Computed values

G₀W₀@r²SCAN gives monoclinic ZnInGaGeAs4 [Pc] an electron Fermi-surface complexity factor from one-shot GW of 0.9, a me* (G0W0, lightest direction) of 0.05 m0, a me* (G0W0, heaviest direction) of 0.05 m0, an assured electron complexity factor (G0W0) of 0.9 and an assured G0W0 electron DOS effective mass of 0.05 m0.